First-principles data

At the DFT (PBEsol) level, a (100) slab of V2Ta3C5 (about 9 Å thick ({211} on the underlying cubic axes), with Nb for the outermost Ta) shows a mean distance to the nearest neighbour of 2.018 Å, a height between the outermost atoms of 7.549 Å and a distance from a replaced site to the nearest atom of the rest of the film of 1.956 Å. According to HSE06+D3, a 2D sheet of trigonal SnHf2S6 in P-31m, no. 162 (2 layers) has a mean distance to the nearest neighbour of 2.545 Å, a height between the outermost atoms of 9.036 Å and a mean spacing of the layers of 6.143 Å. According to DFT (PBEsol), the tetragonal Bi2SnGa2(101) surface in I4/mmm, no. 139 (11.2 Å film) has a mean distance to the nearest neighbour of 2.818 Å, a distance between the film's outermost nuclei of 10.23 Å and a shortest distance between two atoms of 2.595 Å. According to r2SCAN meta-GGA, the monoclinic Y3Te2S2(001) surface in C2/m, no. 12 (21.5 Å film) has a mean distance to the nearest neighbour of 2.833 Å, a distance between the film's outermost nuclei of 20.25 Å and a shortest distance between two atoms of 2.676 Å. According to r2SCAN meta-GGA, the (001) surface of NiNbO4 in C2/m (6.1 Å film) has a mean distance to the nearest neighbour of 1.858 Å, a distance between the film's outermost nuclei of 4.634 Å and a shortest distance between two atoms of 1.764 Å. According to DFT (PBEsol), the monoclinic Sn2Pb3S2Te3(010) surface in Cm, no. 8 (6.5 Å film) has a mean distance to the nearest neighbour of 2.770 Å, a distance between the film's outermost nuclei of 4.510 Å and a shortest distance between two atoms of 2.434 Å. According to HSE06 hybrid DFT, the orthorhombic PdRb2O2(010) surface in Cmc2_1, no. 36 (22.3 Å film) has a mean distance to the nearest neighbour of 2.324 Å, a distance between the film's outermost nuclei of 20.95 Å and a shortest distance between two atoms of 2.043 Å. According to r2SCAN meta-GGA, the (100) surface of Ti5In2Sb in I4/mmm (8.3 Å film) has a mean distance to the nearest neighbour of 2.844 Å, a distance between the film's outermost nuclei of 6.676 Å and a shortest distance between two atoms of 2.766 Å. According to DFT (PBEsol), a (110) slab of NiRh4Ir4 (about 11 Å thick (on the ordered crystal's own axes), with Zn for the outermost Ir) has a mean distance to the nearest neighbour of 2.598 Å, a height between the outermost atoms of 9.355 Å and a distance from a replaced site to the nearest atom of the rest of the film of 2.622 Å. According to r2SCAN meta-GGA, the (110) surface of Ti2TaMn in P4/mmm (8.4 Å film) has a mean distance to the nearest neighbour of 2.553 Å, a distance between the film's outermost nuclei of 6.211 Å and a shortest distance between two atoms of 2.465 Å. According to HSE06 hybrid DFT, the tetragonal CuBaSF(100) surface in P4/nmm, no. 129 (4.0 Å film) has a mean distance to the nearest neighbour of 2.422 Å, a distance between the film's outermost nuclei of 2.542 Å and a shortest distance between two atoms of 2.320 Å. According to r2SCAN+D3(BJ), a sheet of TiVSn2S8 in P2/m (1 layer) has a mean distance to the nearest neighbour of 2.444 Å, a height between the outermost atoms of 2.899 Å, a lattice constant a of 6.223 Å and a lattice constant b of 7.008 Å. At the r2SCAN meta-GGA level, the (110) surface of Pd4CuAl3 in P4/mmm (6.4 Å film) shows a mean distance to the nearest neighbour of 2.540 Å, a distance between the film's outermost nuclei of 4.532 Å and a shortest distance between two atoms of 2.463 Å. According to r2SCAN meta-GGA, the hexagonal AlTi4C2S(11-20) surface in P-6m2, no. 187 (7.8 Å film) has a mean distance to the nearest neighbour of 2.184 Å, a distance between the film's outermost nuclei of 7.196 Å and a shortest distance between two atoms of 2.012 Å. At the r2SCAN meta-GGA level, the (010) surface of Pd4Au3Sn2 in C2/m (4.1 Å film) shows a mean distance to the nearest neighbour of 2.719 Å, a distance between the film's outermost nuclei of 2.179 Å and a shortest distance between two atoms of 2.679 Å. At the r2SCAN meta-GGA level, the (100) surface of Mg7Sn in I4/mmm (11.2 Å film) shows a mean distance to the nearest neighbour of 3.120 Å, a distance between the film's outermost nuclei of 9.123 Å and a shortest distance between two atoms of 3.048 Å.